Task: estimate the PET-OMat-S (machine-learned potential) result for AuCdGe₈ (Cmmm).
Answer: VRH shear modulus G 13.58 GPa and E_VRH 37.73 GPa

Task: estimate the PBE result for BaZrS₂ (R3̄m) (+0.75% uniaxial strain along [1-100]).
Answer: mean lateral strain ε_lat -0.249 %

Q: What does LAK give for ordered Zn₂Sn₀.₅Si₀.₅O₄ (C2/m) (remark: doubtful: it includes the strain energy of another functional's geometry)?
A: The formation enthalpy is -2.0 eV per atom.

Task: estimate the HSE06 result for zinc blende Si₀.₅Ge₀.₅.
Answer: calculated E_g (direct) 2.178 eV